DFT results

| formula | symmetry | theory | remark | energy of mixing from BaInO3 and SrInO3 in the Pm-3m structure [meV/atom] |
|---|---|---|---|---|
| BaSrIn2O6 | Fm-3m | LDA (VWN) | doubtful: it includes the strain energy of another functional's geometry | 3.063 |